With PBEsol ΔSCF on r²SCAN+rVV10 geometries, we obtain for a surface Ni atom (bonded to 4 Si, and to Si of the adsorbate; level with the adsorbate-free surface's top heavy atom) beside reacted SiCl2 (split into ClSi (on Ni and Si) and Cl (on Si)) on bare NiSi(010), in the setting Pnma, whose b is the shortest axis (coverage 0.89 per nm²) (remark: its lab check passed, but had no case like this; the thin slab distorts; the surface is metastable, as it has a lower form; its calibration, in a metal, may not carry over; other products may be lower) a Ni 2p3/2 BE (vs. EF, one-point calibration to experiment) of 853.24 eV.

Calculations on a surface Ni atom (bonded to 6 Al and 4 Ni, and to 2 C of the adsorbate; 0.1 Å above the adsorbate-free surface's top heavy atom; one of 2 alike) beside intact adsorbed CpH on bare NiAl(110) (coverage 1.08 per nm²) with PBEsol ΔSCF on r²SCAN+rVV10 geometries (remark: its lab check passed, but had no case like this) yield a Ni 2p3/2 BE (vs. EF, one-point calibration to experiment) of 852.99 eV and a Ni 2p3/2 relative binding energy (substrate line set to zero) of 0.12 eV.